formula & space group & case & theory & remark & calculated band gap [eV] & expt. \\
\hline
rhombohedral barium lanthanum tantalum oxide Ba2LaTaO6 & R-3, no. 148 & -0.5% biaxial strain in the (11-20) plane & mBJ & doubtful: the cells may differ in a second way, such as a distortion that only some of them made, so their differences needn't come from the stated change & 4.88 & - \\
tetragonal CuAuLi8 intermetallic & I41/a, no. 88 & +0.5% biaxial strain in the (001) plane & DFT (PBEsol) & - & 0.00 & - \\
triclinic ordered BaCu2SnSe0.5S2.5Te & P1, no. 1 & - & HSE06 hybrid DFT & - & 1.54 & - \\
tetragonal calcium lead selenide CaPb4Se5 & I4/m, no. 87 & on the lattice of CaPb4S5 & DFT (PBEsol) & - & 0.65 & - \\
hexagonal SrAuBi intermetallic & P-6m2, no. 187 & - & HSE06 hybrid DFT & - & 0.00 & - \\
rhombohedral mercury beryllium telluride Hg3BeTe4 & R3m, no. 160 & - & HSE06 hybrid DFT & - & 0.47 & - \\
trigonal TlGeP & P3m1, no. 156 & - & HSE06 hybrid DFT & - & 0.00 & - \\
Sc4P3S & Cmmm & +1.6% biaxial strain in the (100) plane, other dimensions held & TM & - & 0.00 & - \\
tetragonal Pd5Cu3 intermetallic & P4/mmm, no. 123 & on the lattice of Au5Cu3 & HSEsol & - & 0.00 & - \\
trigonal ordered LiCNTe0.5Se0.5 & P3m1, no. 156 & - & DFT (PBEsol) & - & 3.13 & - \\
VHfTaS6 & R-3 & R-3 order with 100% unlike pairs & PBEsol+DMFT & - & 0.00 & - \\
monoclinic TlAsP2Se6 & P21, no. 4 & - & HSE06 hybrid DFT & - & 1.70 & - \\
monoclinic hafnium molybdenum tin selenide HfMoSn2Se8 & C2/m, no. 12 & -0.75% biaxial strain in the (010) plane & HSE06 hybrid DFT & - & 0.00 & - \\
tetragonal UNCl & P4/nmm, no. 129 & +3% uniaxial strain along [001], other dimensions held & HSE06 hybrid DFT & doubtful & 0.68 & - \\
monoclinic ordered Cs0.5Rb0.5NaSe0.5S0.5 & C2, no. 5 & - & HSEsol & - & 2.97 & - \\
monoclinic Ni2Pd2TiZr2As4 & Pm, no. 6 & -3% biaxial strain in the (001) plane & HSE06 hybrid DFT & - & 0.00 & - \\
monoclinic lanthanum hafnium oxide La2Hf2O7 & C2/m, no. 12 & - & GW (G0W0 from PBEsol) & - & 5.61 & La2Hf2O7 (Fd-3m): band gap 5.6 eV (film, photoconductivity) \\
monoclinic CoCuNi4Al8 intermetallic & P2/m, no. 10 & - & r2SCAN meta-GGA & - & 0.00 & - \\
hexagonal Mg4IrPdIn2 intermetallic & P-6m2, no. 187 & - & HSE06 hybrid DFT & - & 0.00 & - \\
orthorhombic C3H20N4O10 & Fmm2, no. 42 & at 2 GPa & rVV10 & - & 4.76 & - \\
triclinic C22H32Se4 & P-1, no. 2 & - & PBEsol+D3 & - & 1.35 & - \\
Au2CuSn4 & C2/m & at 1 GPa & GAM & - & 0.00 & - \\
monoclinic strontium gallium tantalum oxide SrGaTaO5 & C2/c, no. 15 & +1.5% uniaxial strain along [010], other dimensions held & HSE06 hybrid DFT & - & 5.13 & - \\
monoclinic vanadium chromium telluride V2CrTe6 & C2/m, no. 12 & - & MS-B86bl & - & 0.00 & - \\